DFT results

Task: estimate the PBE result for Li3In [Fm-3m].
Answer: V/N 18.4 Å³ per atom